Simulation summary

r²SCAN+rVV10 run on ordered In₀.₇₅Al₀.₂₅As (P4̄3m), tellurium on the arsenic site, chemically ordered alloy finished: Bader charge of the Te atom (defect charge +1) = -0.86 e